Computed values

crystal  symmetry  system  method  remark  result
trigonal WMo3Se4Te4  P3m1, No. 156  neutral point defect W_Mo (site 3 of 3), 36-atom cell, from the pure elements  PET-MAD-S 1.6 (machine-learned potential)  doubtful: it includes the strain energy of another functional's geometry  defect formation energy 0.59 eV
CaMgSi  -  (11-20) thin film, about 9 Å thick (on the ordered crystal's own axes), with Ag for the outermost Mg  DFT (PBE)  -  work function 3.50 eV
orthorhombic MoSiO4(100)  Cmmm, No. 65  9.5 Å film  DFT (PBEsol)  -  work function 5.95 eV
wurtzite AlSb(11-20)  -  13.0 Å film  PET-OMat-S (machine-learned potential)  -  surface energy 0.48 J/m2
rhombohedral Mg2SiSe6S  R3, No. 146  -  PBE+D3(BJ)  -  lowest optical phonon at the zone centre (negative if imaginary) 35.38 cm⁻¹
trigonal Cd2ZnS2Se  P3m1, No. 156  -  PBE0  -  theoretical widest gap near the Fermi level 2.758 eV; theoretical gap between filled and empty levels 2.758 eV
alpha-LiBi(110)  -  11.8 Å film  DFT (LDA)  doubtful  work function 4.10 eV
rock-salt YSe(001)  Fm-3m, No. 225  17.1 Å film  DFT (PBEsol)  -  mean distance to the nearest neighbour 2.784 Å; distance between the film's outermost nuclei 14.65 Å; shortest distance between two atoms 2.691 Å
monoclinic Rb2Cs2Se3S3(010)  Cm, No. 8  8.0 Å film  DFT (LDA)  doubtful: it includes the strain energy of another functional's geometry  surface energy 0.28 J/m2
orthorhombic Sc2AlN3(100)  Cmc21, No. 36  16.0 Å film  TPSS  doubtful: it includes the strain energy of another functional's geometry  surface energy 1.45 J/m2
cubic CsRbSnI6  F-43m, No. 216  -  revTPSS  doubtful: the cell and its end members may not have kept one structure  energy of mixing from Cs2SnI6 and Rb2SnI6 in the Fm-3m structure 0.289 meV/atom
Ga6PAs5  P3m1  neutral P-on-As antisite (site 1 of 5), 36-atom cell  PBE0@PBE  -  theoretical widest gap near the Fermi level 2.070 eV; theoretical gap between filled and empty levels 2.070 eV